First-principles data

PBEsol gives NiPd$_3$Cu$_8$Si$_4$ (space group Immm) (remark: doubtful: the cell and its end members may not have kept one structure) an energy of mixing from NiCu2Si and PdCu2Si in the I4/mmm structure of 3.317 meV/atom.